Simulation summary

rhombohedral Sb2Te3 [R-3m], Li substituting for Sb, 1 in 14
functional: HSE06+D3(BJ)
substitution energy: -1.23 eV

InGa7P7As [No. 8], neutral phosphorus on the gallium site (site 3 of 4), 32-atom cell, from the pure elements
functional: DFT-r2SCAN
formation energy: 3.03 eV

IrFe4Ru4 [No. 139]
functional: PBEsol+DMFT
largest lasting moment of a d shell in the paramagnet: 0.989 μB
largest instantaneous moment of a d shell: 2.084 μB
mass enhancement of the quasiparticles: 2.005

Ca2MnSbO6 [No. 11], platinum substitutional on manganese, 1 in 4
functional: DFT-r2SCAN
remark: not the ground state
substitution energy: 4.75 eV

LaY4Se5 [No. 166]
functional: PET-OMAD-S (machine-learned potential)
lowest optical phonon at the zone centre (negative if imaginary): 58.48 cm⁻¹

Sc3C (11-20) surface [No. 166], 6.5 Å film
functional: DFT-PBEsol
surface energy: 1.57 J/m2

ScTiIrCo [No. 216], neutral iridium vacancy defect, 32-atom cell, from the pure elements
functional: GAM
remark: doubtful: it includes the strain energy of another functional's geometry
formation energy: 2.75 eV

B4P3Sb [No. 121]
functional: DFT-PBEsol
remark: doubtful: it relaxed to a cell whose proportions differ from the given one's by over 8%
mean electron effective mass: 0.30 m_e